DFT (r2SCAN) predicts that ordered Hg₀.₂Mg₀.₈S (space group No. 82) has a directional harmonic mean hole mass ⟨1/m_h*⟩⁻¹ of 0.720 m_e.

DFT (PBEsol) predicts that AlF₈Nb (space group No. 38) has a ΔH_f of -3.2 eV atom⁻¹.

BLYP gives NbCo3Si4 (space group R3) a density of states within about 0.2 eV of the Fermi energy of 0.911 states/eV per atom.

DD-RSH-CAM predicts that Ba3SnO5 (space group P-43m) (on the lattice of Ba3GeO5) has a theoretical bandgap energy of 3.9 eV.

DFT (PBEsol) predicts that LaSe₂Tl (space group No. 166) has a ΔH_f of -1.4 eV atom⁻¹.

DFT (r2SCAN) predicts that MoRu₅ (space group No. 65) has a density of states within about 0.2 eV of the Fermi energy of 1.059 states/eV per atom, a G_VRH of 165.4 GPa, an E_VRH of 423.6 GPa, a VRH Poisson's ratio of 0.280, a v_L (polycrystal) of 6.723 km/s and a transverse elastic wave velocity in the polycrystal of 3.714 km/s.

MACE-MPA-0 (machine-learned potential) predicts that GaAlSb2 (space group Cm) has an incompressibility of 51 GPa.

DFT (LDA) predicts that GeO₆PbTi₂ (space group No. 225) (at 8 GPa) has a theoretical bandgap energy of 1.7 eV.